First-principles data

crystal & symmetry & system & method & remark & result \\
\hline
Hg2Zn2SeSTe2 & Pm & - & Stillinger-Weber (force field) & - & bulk elastic modulus 64 GPa \\
Al4 As2 P1 Sb1 & I$\bar{4}$ & point defect V$_{As}^{0}$ (site 2 of 2), 32-site supercell & PBEsol+D3(BJ) & doubtful & cell spin magnetic moment 0.000 μ_B; maximum site-projected spin moment 0.000 μ_B \\